Simulation summary

Compound & Space group & Case & Theory & Remark & Result \\
\hline
MgF2 & Pa-3 & (001) surface, 7.5 Å film & PBE0@PBE & - & EA 2.03 eV \\
Hf3Si2 & P4/mbm & Ti substituting for Hf (6-fold site), 1 in 18 & r2SCAN & - & a-axis length 6.986 Å; unit cell dimension c 3.636 Å; mean dopant-site bond length (CN = 6) 2.713 Å; relative change in volume per atom -0.800 % \\
NiCo$_{5}$Ru & Cm, #8 & (010) face, 3.8 Å film & SevenNet-l3i5 (machine-learned potential) & - & surface formation energy 2.45 J/m2 \\
GaInO$_{3}$ & Cm, #8 & neutral indium vacancy (6-fold site), 30-atom cell, from the pure elements & r2SCAN+rVV10 & doubtful: it includes the strain energy of another functional's geometry & E$_{f}$ 9.40 eV \\
SnTiSe$_{4}$ & P2/m, #10 & free-standing 2D crystal, 2 layers & vdW-DF2 & - & calculated energy band gap 0.00 eV \\
alpha-Si$_{3}$N$_{4}$ & - & substitutional oxygen impurity at the nitrogen site (site 3 of 4), 1 in 16 & PBEsol & doubtful: it includes the strain energy of another functional's geometry & substitutional energy 0.88 eV \\
NiHfGeSi & Pmn2$_{1}$, #31 & (100) face, 7.8 Å film & PBEsol & - & vacuum work function 4.24 eV \\
Cr2AsSb & Pmn21 & - & PBEsol & - & net spin moment 1.20 μB/atom \\
Bi$_{2}$SnSe$_{2}$Te$_{2}$ & R3m, #160 & free-standing 2D crystal, 1 layer & rev-vdW-DF2 & - & cleavage energy 0.46 J/m2 \\
TiTaC2 & R-3m & (10-10) surface, 3.6 Å film & PBEsol & - & DOS near E$_{F}$ (about ±0.2 eV) 0.377 states/eV per atom \\
PdPtGe$_{2}$ & Pmn2$_{1}$, #31 & (100) face, 3.7 Å film & r2SCAN & - & vacuum work function 5.07 eV \\
BP & P63/mmc & sheet, 3 layers & MS2 & - & EA 4.81 eV \\
FeMn & P4/mmm, #123 & (101) face, 9.9 Å film & LDA & doubtful & DOS near E$_{F}$ (about ±0.2 eV) 1.656 states/eV per atom \\
GeC$_{2}$O$_{6}$ & C222, #21 & - & LDA & - & mean atomic volume 10.1 Å³ per atom \\
GeSi3 & C2/m & (001) surface, 20.0 Å film, hydrogen-capped & vdW-DF-cx & doubtful: it includes the strain energy of another functional's geometry & γ (relative to bulk and molecular H$_{2}$) 0.726 J/m2 \\
γ-Ge$_{3}$N$_{4}$ & Fd-3m, #227 & neutral nitrogen vacancy, 28-atom cell, Ge-rich & PBEsol & - & E$_{f}$ 2.20 eV \\